Within HSE06 hybrid DFT, tetragonal Rh₄Zr₄ZnMg₃ (I4mm) is found to have an energy of formation of -0.6 eV per atom.
tetragonal K₂RbH₂F (I4/mmm) was studied in optB88-vdW, where its energy of formation equals -1.2 eV per atom.
monoclinic TiMgSiO₅ (Cc) was studied in MACE-MPA-0 (machine-learned potential), where its energy of formation equals -3.0 eV per atom.
tetragonal Cr₈Nb₃Ta (P4̄m2) was studied in r2SCAN meta-GGA, where its energy of formation equals 0.1 eV per atom.
Within MACE-MPA-0 (machine-learned potential), Sc3Hf2ZrP6 (C2/m) is found to have an energy of formation of -1.4 eV per atom.
monoclinic GeTiO₃ (P2₁/m) was studied in r2SCAN+rVV10, where its energy of formation equals -2.4 eV per atom.
Within optB88-vdW, monoclinic Ga₂InAg₃Te₆ (C2) is found to have an energy of formation of -0.3 eV per atom.
Within mBEEF, Sc3Rh2 (P-3m1) is found to have an energy of formation of -0.8 eV per atom.
HfZrAuAg (P4mm) was studied in GAM, where its energy of formation equals -0.2 eV per atom.
cubic Zr₂Al₂O₇ (Fd3̄m) was studied in optB88-vdW (remark: doubtful: it includes the strain energy of another functional's geometry), where its energy of formation equals -2.7 eV per atom.
trigonal Au₂ScYGe₂ (P3m1) was studied in AM05, where its energy of formation equals -0.8 eV per atom.
Within WC, cubic Hg₃MgTe₄ (P4̄3m) is found to have an energy of formation of -0.3 eV per atom.
C2GeSi (P3m1) was studied in DFT-LDA, where its energy of formation equals 0.7 eV per atom.
In2Si (I4/mcm) was studied in r2SCAN+D3(BJ)-ATM, where its energy of formation equals 0.3 eV per atom.
orthorhombic AlMoTi₂N₂ (Imm2) was studied in DFT-LDA, where its energy of formation equals -1.3 eV per atom.
α-GeSe (Pnma) was studied in r2SCAN meta-GGA (remark: doubtful: it includes the strain energy of another functional's geometry), where its energy of formation equals -0.2 eV per atom. Experimentally, GeSe (Pnma) has a formation enthalpy of -50.3 kJ/mol, or -0.261 eV/atom (298.15 K, fluorine combustion calorimetry).
Within DFT-LDA, TaAuCu (P-6m2) is found to have an energy of formation of -0.1 eV per atom.
Within MACE-MPA-0+D3(BJ) (machine-learned potential), tetragonal BiLiOSe (P4/nmm) is found to have an energy of formation of -1.3 eV per atom.
Within r2SCAN+rVV10, tetragonal ZnLiAsO₄ (I4̄) is found to have an energy of formation of -1.8 eV per atom.
Within MACE-MPA-0 (machine-learned potential), tetragonal PdCuP (P4/nmm) is found to have an energy of formation of -0.2 eV per atom.
orthorhombic LaSeCl (Pmmn) was studied in SevenNet-l3i5+D3(BJ) (machine-learned potential) (remark: doubtful: it relaxed to a cell whose proportions differ from the given one's by over 8%), where its energy of formation equals -2.2 eV per atom.
Within GGA-PBEsol, hexagonal ScRbTe₂ (P6₃/mmc) is found to have an energy of formation of -1.2 eV per atom.
hexagonal ZnRbAs (P6̄m2) was studied in HSE06 hybrid DFT (remark: doubtful: it includes the strain energy of another functional's geometry), where its energy of formation equals -0.5 eV per atom.
tetragonal W₃B₂ (P4/mbm) was studied in DFT-LDA, where its energy of formation equals -0.3 eV per atom.
Within r2SCAN+D3(BJ)-ATM+SOC, Sr2Au3Sn (R-3m) is found to have an energy of formation of -0.7 eV per atom.
orthorhombic AlB₃P₂As₂ (Cmm2) was studied in r2SCAN+SOC, where its energy of formation equals -0.1 eV per atom.
trigonal Al₂TaTi₃C₂ (P3m1) was studied in r2SCAN meta-GGA, where its energy of formation equals -0.8 eV per atom.
monoclinic La₂IBr₅ (Cm) was studied in HSE06+D3(BJ), where its energy of formation equals -2.4 eV per atom.
Within GGA-PBEsol, AuBPAs (Pmm2) is found to have an energy of formation of -0.1 eV per atom.
Within HSE06 hybrid DFT, tetragonal Al₄Cu₂Rh (I4/mmm) (remark: doubtful: it includes the strain energy of another functional's geometry) is found to have an energy of formation of -0.5 eV per atom.
Within r2SCAN meta-GGA, cubic AlCoIrNb (F4̄3m) is found to have an energy of formation of -0.7 eV per atom.
hexagonal NbZrAs₂ (P6₃mc) was studied in TM (remark: doubtful: it includes the strain energy of another functional's geometry), where its energy of formation equals -0.9 eV per atom.